Computed values

- Al₄P₂AsSb in Amm2, +1.5% biaxial strain in the (001) plane: PET-OMat-S+D3(BJ) (machine-learned potential) strain-induced change in total energy 3.301 meV/atom, avg. in-plane stress (+ = tension) 1.522 GPa
- Pb₄Se₂STe in Cm, +2% uniaxial strain along [001], other dimensions held: r2SCAN meta-GGA strain-induced change in total energy 1.534 meV/atom, uniaxial stress (tension positive) 0.778 GPa